First-principles data

At the r²SCAN, harmonic level, Th3AsN3 (R3m) shows a lowest optical phonon at Γ (negative if imaginary) by r2SCAN of 63 cm⁻¹, a highest phonon at Γ without the LO shift by r2SCAN of 554 cm⁻¹, a lowest phonon among the waves that double the cell (negative if imaginary) by r2SCAN of 38 cm⁻¹, a most imaginary phonon (negative, or 0 if there is none) by r2SCAN of 0 cm⁻¹, a top of the phonon spectrum by r2SCAN of 620 cm⁻¹ and a mean phonon frequency by r2SCAN of 242 cm⁻¹.